{"formula": "KMnSbSe3", "sg": "P2_1/m", "case": "recoil-free γ-ray resonance absorption by antimony-121", "xc": "r²SCAN+rVV10", "isomer shift (IS) at the Sb site relative to InSb [mm/s]": -7.29, "nuclear quadrupole coupling constant of antimony [mm/s]": 6.02, "EFG Vzz (Sb) [×10²¹ V/m²]": -13.7, "EFG asymmetry parameter η at the Sb site": 0.08}
{"formula": "CsMnSb", "sg": "P4/nmm", "case": "recoil-free γ-ray resonance absorption by antimony-121", "xc": "r²SCAN+rVV10", "isomer shift (IS) at the Sb site relative to InSb [mm/s]": 1.30, "nuclear quadrupole coupling constant of antimony [mm/s]": 0.49, "EFG Vzz (Sb) [×10²¹ V/m²]": -1.12, "EFG asymmetry parameter η at the Sb site": 0.00}
{"formula": "BaSc2Sb2O", "sg": "P4/mmm", "case": "121Sb Mössbauer spectrum", "xc": "r²SCAN+rVV10", "isomer shift (IS) at the Sb site relative to InSb [mm/s]": 0.99, "nuclear quadrupole coupling constant of antimony [mm/s]": -2.88, "EFG Vzz (Sb) [×10²¹ V/m²]": 6.56, "EFG asymmetry parameter η at the Sb site": 0.00}
{"formula": "CsAu2SbSe4", "sg": "I222", "case": "recoil-free γ-ray resonance absorption by antimony-121", "xc": "r²SCAN+rVV10", "isomer shift (IS) at the Sb site relative to InSb [mm/s]": 0.41, "nuclear quadrupole coupling constant of antimony [mm/s]": -0.88, "EFG Vzz (Sb) [×10²¹ V/m²]": 2.00, "EFG asymmetry parameter η at the Sb site": 0.31}
{"formula": "Ba5RhSb2", "sg": "Pbam", "case": "recoil-free γ-ray resonance absorption by antimony-121", "xc": "r²SCAN+rVV10", "isomer shift (IS) at the Sb site relative to InSb [mm/s]": 1.18, "nuclear quadrupole coupling constant of antimony [mm/s]": -2.14, "EFG Vzz (Sb) [×10²¹ V/m²]": 4.89, "EFG asymmetry parameter η at the Sb site": 0.09}
{"formula": "Co2PtSb6", "sg": "P-31m", "case": "recoil-free γ-ray resonance absorption by antimony-121", "xc": "r2SCAN", "isomer shift (IS) at the Sb site relative to InSb [mm/s]": -0.59, "nuclear quadrupole coupling constant of antimony [mm/s]": -9.30, "EFG Vzz (Sb) [×10²¹ V/m²]": 21.2, "EFG asymmetry parameter η at the Sb site": 0.52}
{"formula": "Zr3SbSe8", "sg": "R-3m", "case": "121Sb Mössbauer spectrum", "xc": "r²SCAN+rVV10", "isomer shift (IS) at the Sb site relative to InSb [mm/s]": -3.13, "nuclear quadrupole coupling constant of antimony [mm/s]": 2.11, "EFG Vzz (Sb) [×10²¹ V/m²]": -4.80, "EFG asymmetry parameter η at the Sb site": 0.01}
{"formula": "Rb2NaAlSb2", "sg": "Ibam", "case": "recoil-free γ-ray resonance absorption by antimony-121", "xc": "r²SCAN+rVV10", "isomer shift (IS) at the Sb site relative to InSb [mm/s]": 1.00, "nuclear quadrupole coupling constant of antimony [mm/s]": 6.66, "EFG Vzz (Sb) [×10²¹ V/m²]": -15.2, "EFG asymmetry parameter η at the Sb site": 0.20}